Crystal, Symmetry, Functional, Volume [Å³ per atom]
V7Ir intermetallic, I4/mmm, r²SCAN, 13.2